First-principles data

DFT-LDA run on MoZr4W3Si8 (space group No. 6) finished: calculated E_gap = 0.00 eV
rev-vdW-DF2 run on W3NbS7Se (space group No. 156), uniaxial strain ∥ [11-20]: -0.8% finished: calculated E_gap = 0.00 eV
DFT (PBEsol) run on Ti4C3N (space group No. 166), (0001) in-plane biaxial strain of +2.4% finished: calculated E_gap = 0.00 eV
PBE+D3(BJ) run on Na4AuCuP2 (space group C2/m) finished: calculated E_gap = 0.45 eV
WC run on Sn2ZrAg2Sr (space group No. 160) finished: calculated E_gap = 0.00 eV
SCAN run on TlH2F (space group No. 123), with the lattice vectors of InH2F finished: calculated E_gap = 0.00 eV
MS2 run on Ga2InP2As (space group No. 156), at 2 gigapascals finished: calculated E_gap = 0.74 eV
HSE06 hybrid DFT run on HfSe3 (hafnium triselenide), ultrathin sheet, with the lattice vectors of HfTe3 finished: calculated E_gap = 1.49 eV
DFT (PBE) run on HfZr3S8 (space group I-42m), at 1.5 GPa finished: calculated E_gap = 0.93 eV
PW91 run on Rh2P (dirhodium phosphide) (space group No. 225) finished: calculated E_gap = 0.00 eV [experimental value: band gap = 0 eV (C1, a metal, no gap)]
DFT (PBE) run on NbSiC2 (space group No. 160), under +4.5% shear between [1-100] and [11-20] finished: calculated E_gap = 0.00 eV
PBE+D3(BJ) run on ordered Ge1.5Si1.5N4 (space group No. 6), (001) plane strained biaxially by -3%, remaining dimensions unchanged finished: calculated E_gap = 3.54 eV
HSE06@PBE run on PbGeSi2O8 (space group No. 156) finished: calculated E_gap = 3.22 eV
DFT-LDA run on Sb2Se3 (antimony selenide) (space group No. 62), uniaxial strain ∥ [010]: +0.75% finished: calculated E_gap = 0.65 eV [experimental value: unstrained Sb2Se3 (orthorhombic, Pnma): band gap = 1.2 eV]
r2SCAN meta-GGA run on Ga2InN3 (space group No. 156) finished: calculated E_gap = 0.78 eV
HSE06@PBE run on AgTaO3 (silver tantalate) (space group No. 167) finished: calculated E_gap = 3.75 eV